[rev-vdW-DF2] hydroxyl-covered monoclinic HfO₂(001) with 7.6 bridged OH groups per nm², band of the Hf-O stretch of O bonded to Hf and Mo (mixed with the antisymmetric Hf-O stretch of OH bonded to two Hf; one mode per cell) at the reacting site after the step O-H* + MoO2Cl2 → O-MoO2Cl* + HCl, supercell cross-section 1.1 nm² (remark: the product may have lower forms): mean bond length ⟨r⟩ of the stretching bonds = 2.294 Å
[PBEsol on HSE06 geometries] HfZrO₄ (HZO) [#7], aluminum–nitrogen complex (Al_Hf–N_O), polar orthorhombic phase, Hf and Zr in alternate (001) planes, charge -1, spin 1/2, on the O site with 2 Hf and 1 Zr at a mean 2.11 Å, about C1 symmetry, nucleus: Al with 5 O at 1.91 to 2.06 Å and 1 N at 1.97 Å, part of the defect, 1.97 Å from the atom with the most spin (remark: this charge is never the stable one): ²⁷Al CQ = -5.78 MHz, site spin magnetisation (Voronoi-cell integration) = -0.003 electrons
[GGA-PBEsol] wurtzite-structure AlN containing 8.33 at.% zinc and 8.33 at.% hafnium relative to total cations, Al₄₀Zn₄Hf₄N₄₈ SQS (one configuration), (0001) film strained biaxially by +1%, homogeneous +P to -P or reverse switching through the layered hexagonal structure (remark: the same calculation in r2SCAN+rVV10 missed its lab check; real films switch at far lower fields): homogeneous-switching coercive field from the path's steepest slope, forward = 24.1 MV/cm, intrinsic coercive field from max. dE/dP along the path, backward switching = 24.1 MV/cm
[LAK on r2SCAN geometries] In₂O₃ (amorphous), O atom (bonded to 4 In; 2.83 Å from the defect) at interstitial H (charge -1; as a hydroxyl; nearest metals In at 2.6 Å, In at 2.7 Å, In at 2.9 Å, In at 3.2 Å and In at 3.2 Å) (remark: such values missed their lab check; a learned potential made the glass; metals trap two of the electrons, and in HSE06 such forms are almost never as stable as charge +1; includes a lasting rearrangement of the glass): electric quadrupole coupling constant C_Q of the O-17 nucleus = 2.95 MHz
[PBEsol (partly with r2SCAN force constants) + T-matrix and Boltzmann transport] β-gallium oxide [#12], interstitial zinc atom (Znᵢ), charge state +2, free-carrier scattering neglected, defect concentration 1 × 10²⁰ cm⁻³ (remark: the same calculation in r2SCAN missed its lab check on dopants that give free carriers; the defect's scattering is probably a little low): average phonon-defect relaxation rate 1/τ at 1.5 THz, force-constant change only = 6.5 ns⁻¹, average phonon-defect relaxation rate 1/τ at 2 THz, force-constant change only = 38 ns⁻¹, average phonon-defect relaxation rate 1/τ at 3 THz, force-constant change only = 150 ns⁻¹, average phonon-defect relaxation rate 1/τ at 4 THz, force-constant change only = 130 ns⁻¹, average phonon-defect relaxation rate 1/τ at 6 THz, force-constant change only = 170 ns⁻¹
[r²SCAN] amorphous Ga-Zn oxide (Ga:Zn = 1:2), Zn atom (bonded to 5 O; to 4 O without the defect; 3.82 Å from the defect) at interstitial H (charge -1; as H on metal; nearest metals Ga at 1.6 Å, Zn at 1.7 Å, Zn at 2.8 Å, Ga at 3.1 Å and Zn at 3.4 Å) (remark: not checked against measurements; a learned potential made the glass; usually not the lowest form at this charge; includes a lasting rearrangement of the glass; without the cell's charged background, about 0.2 eV higher per unit of positive charge; with the core hole its sign may differ): initial-state ΔBE(Zn 1s) vs. the Zn mean in the defect-free film = -0.42 eV, initial-state ΔBE(Zn 1s) vs. the same atom without the defect = -0.61 eV
[r2SCAN on HSE06 geometries] MgO (magnesium oxide), vanadium-on-magnesium substitution, charge +2, spin 1/2, about D4h symmetry, nucleus: O with 1 V at 1.99 Å and 5 Mg at 2.13 to 2.27 Å, 1.99 Å from the atom with the most spin, mean of 4 alike (remark: in a test radical the isotropic part was over 25% off the all-electron value): isotropic ¹⁷O HFCC = -2.78 MHz, anisotropic ¹⁷O hyperfine coupling constant b (A∥ = a + 2b) = -5.25 MHz
[rev-vdW-DF2] bare Mo(110) surface, band of the Co-C stretch of CH bonded to two C and Co (one mode per cell) at the reacting site after the step CoCp(CO)2 → Co(C5H5)(CO)* + CO*, supercell cross-section 1.1 nm² (remark: not checked against measurements; the product may have lower forms): IR band intensity per simulation cell (electric field along the surface normal) = 0.1 km/mol